formula, case, functional, remark, adsorption energy before reaction (negative if bound) [eV], reaction energy (from the separated reactants to the product) [eV]
clean Si(001)-2×1 with rebonded SB steps, "reaction NH3(g) → NH2* + H* (dissociative adsorption) at two neighbouring rebonded atoms at a step's foot (bare Si and bare Si), 4.73 nm² cell", RPBE//r2SCAN+rVV10, "not checked against measurements; other bonds change too; the steps were kept buckled, though a level form with spins is lower in some methods", -1.15, -1.90